First-principles data

r2SCAN ΔSCF run on melt-quenched amorphous InGaZnO4 (quench rate 270 K/ps), Ga atom (neighbours O at 1.79, 1.86, 1.86 and 1.89 Å; nearest metal Zn at 3.11 Å), defect-free, melt-quenched sample 2 (remark: not checked against measurements; a learned potential made the glass) finished: core-level Ga 2p binding-energy shift (relative to its element's mean in the defect-free film) = 0.24 eV